Calculated properties

[ωB97M-V//ωB97X-D3(BJ)] the gas-phase dissociation Pt(CO)2(PF3)⁺ → Pt(CO)2 + PF3⁺ (remark: not checked against measurements): dissociation energy D_0 = 4.14 eV
[RPBE//rev-vdW-DF2] SiH3N(CH3)2 adsorbed on Co/Si-terminated CoSi(100) precovered with 1.3 iPr-amd per nm², 1.56 nm² cell, iPr-amd: N,N'-diisopropylacetamidinate (remark: the same calculation in rev-vdW-DF2 missed its lab check on clean surfaces; it may split as it lands): energy of adsorption (negative = exothermic) = 0.67 eV
[HSE06] a regular O atom (as a self-trapping site) near the interface of SiO2 on Si3N4, 1.7 Å into the amorphous SiO2 from interface 2, at a site bonded to 2 Si, Fermi level at the VBM of amorphous Si3N4 (remark: one site in one model; not checked against measurements): formation energy referenced to the neutral as-built site, charge state 0 = 0.00 eV
[binary-encounter-Bethe (BEB) theory on Hartree-Fock orbitals with an ωB97M-V threshold] gaseous GeHCl2, name: dichlorogermyl radical: total electron ionization (EI) cross-section maximum = 9.77 Å²
[PBE0-D3(BJ)] gas-phase reaction CoCl2(OH2) → CoCl2 + H2O: length of the Co-O bond to the dissociating ligand before dissociation = 2.068 Å, total Mayer-Wiberg bond order to the leaving ligand = 0.21, relaxed stretching force constant of the bond being broken = 88 N/m, Bader charge of the leaving ligand in the reactant = 0.07 e, electronic bond dissociation energy without fragment relaxation = 87 kJ mol⁻¹
[BEEF-vdW on rev-vdW-DF2 geometries] clean Mo(110), ordered monolayer of the thiol C11H24OS (R-SH → RS* + ½ H2, R = 11-hydroxyundecyl) (remark: not checked against measurements; a small difference, which magnifies errors): energy change per molecule added on taking the packing density from 3.58 to 4.09 per nm² (negative if energy is released) = -2.1 eV, energy change per molecule added on taking the packing density from 4.09 to 4.77 per nm² (negative if energy is released) = -2.6 eV
[optB88-vdW//rev-vdW-DF2] CH4 on Rh(111) with 4.0 preadsorbed CH per nm², periodic surface cell of 1.01 square nanometres (remark: the same calculation in rev-vdW-DF2 missed its lab check on clean surfaces): energy of adsorption (negative = exothermic) = -0.22 eV, adsorption energy relative to that on the clean surface (positive = destabilized) = -0.03 eV
[ωB97M-V//ωB97X-D3(BJ)] gas-phase DI channel e⁻ + CF3CF=CHF → 2e⁻ + CF3CFCH + F⁺, parent molecule: (Z)-1,2,3,3,3-pentafluoropropene: thermodynamic threshold energy at 0 K = 22.70 eV
[r2SCAN+rVV10] one Au adatom on free-standing monolayer h-BN with a tetravacancy (one N and its three neighbours removed) with O substituted at all 6 rim sites (remark: this method missed its lab check; a site away from the opening is lower): −ΔE_ads at the most stable site, relative to the free atom = 0.46 eV, formation energy at the most stable site, referenced to bulk Au = 3.35 eV, energy of the most strongly bound site measured from the adatom state on the pristine sheet = 0.08 eV
[LDA] anatase TiO2 with 2 Y for Ti and 1 O vacancy in 12 formula units, lowest arrangement found, stress-free, space group P1, the ideal anatase cell's axes a ≤ b (remark: the same calculation in PBEsol on the r2SCAN+rVV10 structure missed its lab check): clamped-ion permittivity ε∞,a = 5.94, electronic dielectric constant ε∞ along b = 5.45, ε∞ (E ∥ c) = 5.42
[r²SCAN] tetragonal (P42/nmc) HfO2 with Al on 12.5% of the cation sites and F on 6.25% of the anion sites, stress-free, one quasi-random Hf28Al4O60F4 cell (remark: the same calculation in r2SCAN+rVV10 missed its lab check; the tetragonal cell is distorted, and is tetragonal only on average; the cell is held, and may deform if free; functionals disagree widely): mean static relative permittivity at constant strain = 29.7, lowest principal static dielectric constant at constant strain = 17.9, intermediate principal clamped static permittivity ε^S = 33.1, largest principal low-frequency dielectric constant, clamped (fixed strain) = 38.1
[PBEsol] w-AlN:In with In at 8.33% of cation sites, (0001)-oriented film at +3% biaxial strain, single Al44In4N48 special quasirandom structure (remark: the same calculation in r2SCAN+rVV10 missed its lab check): thickness coupling coefficient kt² = 15.2 %
[ωB97M-V//ωB97X-D3(BJ)] gas-phase dissociative ionization e⁻ + CoCp(CO)(PH3) → CoCp(PH3) + CO⁺ + 2 e⁻ (remark: not checked against measurements; the double hybrid and the other functionals disagree): thermodynamic threshold energy at 0 K = 15.25 eV
[r2SCAN+rVV10] one Zn atom on free-standing monolayer 1H-MoS2 with Nb in place of one Mo, where it lands: net Bader charge of Zn = 0.61 e, Hirshfeld atomic spin moment, Zn = 0.65 μB, net spin magnetization = 1 μB, nearest-neighbour Zn–S distance = 2.44 Å, nearest-neighbour Zn–Nb distance = 3.11 Å
[LAK ΔSCF on r2SCAN geometries] amorphous InGaZnO4 (cooled at 3 K/ps), O atom (of a hydroxyl; neighbours Ga at 1.84 Å (which has 4 O), Ga at 1.99 Å (3 O); H at 1.017 Å; 1.02 Å from the defect) at interstitial H (charge -1; as a hydroxyl; nearest metals Ga at 2.4 Å, Ga at 2.4 Å, Zn at 2.5 Å, In at 3.1 Å and In at 3.2 Å) (remark: a learned potential made the glass; metals trap two of the electrons, and in HSE06 such forms are almost never as stable as charge +1; includes a lasting rearrangement of the glass; without the cell's charged background, about 0.2 eV higher per unit of positive charge): O 1s chemical shift in binding energy, referenced to the average of all O sites in the defect-free film = 1.04 eV
[r²SCAN] MnP-type NiSi, carbon interstitial, at the global minimum of its migration energy profile (remark: a rival form or path lies close; not checked against measurements): P_min, lowest principal value of the elastic dipole tensor Pij (P > 0 for expansion) = 3.2 eV, median of the three elastic dipole tensor eigenvalues (positive when the crystal tends to expand) = 7.9 eV, highest principal component of the elastic dipole tensor, P_max (positive for expansion of the host) = 20.0 eV
[r2SCAN+rVV10] polar orthorhombic (Pca21) ZrO2 with Cr on 12.5% of the cation sites and compensating vacancies on 3.12% of the O sites, stress-free, one quasi-random Zr28Cr4O62 cell: average Bader charge of Cr = 1.88 e, average Bader charge of Zr = 2.68 e, average Bader charge of O = -1.33 e
[LDA on r2SCAN+rVV10 geometries] zero-bias MIM junction of FE Hf0.5Zr0.5O2(001) (Pca2_1) with W(110) on both sides, 8 cation layers, chemically ordered alloy, body-centered cubic W strained into lattice match with the film, sharp-interface monodomain model, P relative to Fm-3m fluorite, top-interface N excess of 1/2 per terminating cation, polarized from top to bottom (remark: not checked against measurements; includes any change in the interface's reconstruction): uncorrected E_form relative to the stoichiometric interface, with the nitrogen chemical potential set by N2 at 0 K = -2.45 eV per N added
[transition-state theory on r2SCAN+rVV10] clean Ru(0001), benzoic acid adsorbed, 1.01 nm² periodic slab model: Arrhenius Ea for molecular desorption at 250 °C = 3.49 eV, log10 of the pre-exponential factor for molecular desorption in s⁻¹ at 250 °C = 19.4, log10[k_des,mol (s⁻¹)] at 150 °C = -22.2, log10[k_des,mol (s⁻¹)] at 250 °C = -14.2, log10[k_des,mol (s⁻¹)] at 350 °C = -8.8, log10[k_des,mol (s⁻¹)] at 450 °C = -5.0
[r2SCAN-D4//ωB97X-D3(BJ)] H⁻ formation from gaseous HO2 by electron-induced ion-pair dissociation, leaving O2⁺, parent molecule: hydroperoxyl radical (remark: not checked against measurements): thermodynamic threshold energy at 0 K = 13.65 eV
[transition-state theory on ωB97M-V//r2SCAN+rVV10] (111) surface of silicon with one H atop every top-layer Si atom, etch step (*Si)3SiH + HF(g) → (*Si)3SiF + H2(g) (HF replacing H), in-plane supercell area: 1.15 nm2 (remark: r2SCAN+rVV10 missed its lab check on barriers): log10(rate/s⁻¹) per free site, from the gas at 1 Torr and 25 °C = -19.1, log10(rate/s⁻¹) per free site, from the gas at 1 Torr and 250 °C = -9.4, log10(rate/s⁻¹) per free site, from the gas at 1 Torr and 600 °C = -4.2
[r²SCAN] rhombohedral Ga2O3 (space group R-3c), glide on (01-12) with slip vector 1/3[2-1-10], glide plane in the 1.43 Å interlayer gap (remark: not checked against measurements; a relaxation didn't converge; the crystal came apart on this path, so it's no barrier to slip): γ_usf with in-plane atomic positions held fixed and relaxation along the plane normal = 3705 mJ/m², fractional slip displacement at the energy maximum, relaxed only along the plane normal = 0.46, theoretical shear strength from the maximum slope of the γ-surface slip path, with relaxation only perpendicular to the slip plane = 32.66 GPa
[r2SCAN ΔSCF on r2SCAN+rVV10 geometries] OH-terminated amorphous Al2O3 (7.2 OH nm⁻²), Hf atom (bonded to 4 O, and to 3 O of the surface) of intact adsorbed Hf(OMe)4, coverage 0.90 × 10¹⁴ cm⁻² (remark: not checked against measurements; one small patch, and a learned potential made the glass; the surface is metastable, as it has a lower form; partly dissociated, with a bond stretched by over 18%; a bond of the surface opens; less sure for a transition metal in a compound): core-level Hf 4f7/2 binding-energy shift (relative to Hf bonded to 4 O in gaseous Hf(OMe)4) = 0.17 eV, initial-state part of the Hf 4f7/2 shift (relative to Hf bonded to 4 O in gaseous Hf(OMe)4) = 1.22 eV, final-state (screening) part of the Hf 4f7/2 shift (relative to Hf bonded to 4 O in gaseous Hf(OMe)4) = -1.05 eV
[ωB97M-V/SMD//B3LYP-D4 with no outer waters] aqueous [FeCl(OH)(H2O)4]⁺, octahedral, sextet: Fe–Cl Wiberg bond index = 0.51, Wiberg bond index (WBI) between Fe and the hydroxo ligand = 0.66, smallest Wiberg bond order among the Fe–OH2 bonds = 0.15, largest Wiberg index between iron and any aqua ligand = 0.20